Computed values

With r2SCAN+rVV10, we obtain for the (101̄0) Tb₇FeI₁₂ surface in #148 (top layer I, then I, I, Tb, I, Tb, I, I, Tb and TbFe) a vacuum-referenced binding energy of the highest occupied slab state of 4.01 eV and a directionally averaged tensile surface stress of -0.1 N/m.